DFT results

BaNCSCl (P21/m), (010) surface, 4.6 Å film
functional: RPBE
remark: doubtful: it includes the strain energy of another functional's geometry
surface energy: 0.09 J/m2